Within hybrid DFT (HSE06), Hf2WSi2 (P4/mbm) (remark: doubtful: it includes the strain energy of another functional's geometry) is found to have a ΔE_f of -0.77 eV per atom.
Within DFT (PBEsol), Ti4MoNi (P4/mmm) is found to have a ΔE_f of -0.16 eV per atom.
SnC (R-3m) was studied in DFT (PBEsol), where its ΔE_f equals 0.79 eV per atom.
NbRh (P2/m) was studied in hybrid DFT (HSE06) (remark: doubtful: it includes the strain energy of another functional's geometry), where its ΔE_f equals -0.53 eV per atom.
Pb8Sn2S8TeSe (Amm2) was studied in revTPSS (remark: doubtful: it includes the strain energy of another functional's geometry), where its ΔE_f equals -0.51 eV per atom.
Li3OsO4 (C2/m) was studied in DFT (PBEsol) (remark: not the ground state), where its ΔE_f equals -1.64 eV per atom.
α-Zn3P2 (P4_2/nmc) was studied in MACE-MPA-0 (machine-learned potential), where its ΔE_f equals -0.20 eV per atom. As measured, it has a formation enthalpy of -159.1 kJ/mol (298 K).
Within r²SCAN+SOC, Mg3Y3Au2Ga (P-62m) (remark: doubtful: it includes the strain energy of another functional's geometry) is found to have a ΔE_f of -0.69 eV per atom.
K2MnCl6 (Fm-3m) was studied in r²SCAN+rVV10 (remark: doubtful: it includes the strain energy of another functional's geometry), where its ΔE_f equals -1.79 eV per atom.
Within DFT (PBEsol), Sn5Ge5Si6 (Cm) is found to have a ΔE_f of 0.13 eV per atom.
Within DFT (r2SCAN), Ba4Cd2As3P (Cm) is found to have a ΔE_f of -1.10 eV per atom.
Within optB88-vdW, Ca6CuPdGa6Sn4 (P-62m) (remark: doubtful: it includes the strain energy of another functional's geometry) is found to have a ΔE_f of -0.56 eV per atom.
SrSn2Ge2 (P-3m1) was studied in DFT (r2SCAN), where its ΔE_f equals -0.26 eV per atom.
Within DFT (PBEsol), Zr3Ti4As4 (Immm) is found to have a ΔE_f of -0.98 eV per atom.
Within MACE-MPA-0 (machine-learned potential), Mn3Cr5Fe3Si5 (R3m) is found to have a ΔE_f of -0.27 eV per atom.
Within N12, NiPtBi2 (P-3m1) (remark: doubtful: it includes the strain energy of another functional's geometry) is found to have a ΔE_f of -0.20 eV per atom.
Within PET-OMat-S (machine-learned potential), BeAg2SnTe2S2 (C2) is found to have a ΔE_f of -0.30 eV per atom.
Within DFT (PBEsol), Cs2Ga3 (I4/mmm) is found to have a ΔE_f of -0.17 eV per atom.
Ti2NbRh3 (P4/mmm) was studied in PET-MAD-S 1.6 (machine-learned potential), where its ΔE_f equals -0.69 eV per atom.
Within hybrid DFT (HSE06), Pt3In (I4/mmm) (remark: doubtful: it includes the strain energy of another functional's geometry) is found to have a ΔE_f of -0.45 eV per atom.
Zr3Ti2NbSn2Pb (Amm2) was studied in hybrid DFT (HSE06), where its ΔE_f equals -0.37 eV per atom.
Within DFT (PBEsol), MnAg7AuCu2 (Cm) is found to have a ΔE_f of 0.08 eV per atom.
SrZnRhSn2 (P4/nmm) was studied in DFT (PBEsol), where its ΔE_f equals -0.53 eV per atom.
Lu6In2O (Fm-3m) was studied in DFT (r2SCAN), where its ΔE_f equals -0.94 eV per atom.
Within r²SCAN+D3(BJ), Cs3Au2Br (P4/mmm) (remark: doubtful: it includes the strain energy of another functional's geometry) is found to have a ΔE_f of -0.93 eV per atom.
Ta2NbVN4 (P-6m2) was studied in DFT (r2SCAN), where its ΔE_f equals -1.30 eV per atom.
Within DFT (PBEsol), CuCoAl (P-62m) is found to have a ΔE_f of -0.14 eV per atom.
CsRbPdH2 (Cmcm) was studied in MACE-MPA-0 (machine-learned potential), where its ΔE_f equals -0.25 eV per atom.
Within PET-MAD-S 1.6 (machine-learned potential), Mg3Sc4Al (P4/mmm) is found to have a ΔE_f of -0.17 eV per atom.
Within DFT (r2SCAN), Pb6Se3STe2 (C2) is found to have a ΔE_f of -0.60 eV per atom.
Within DFT (r2SCAN), LaPSe (Pnma) is found to have a ΔE_f of -1.71 eV per atom.
Within DFT (r2SCAN), Ta6FeGa2 (P-62m) is found to have a ΔE_f of -0.19 eV per atom.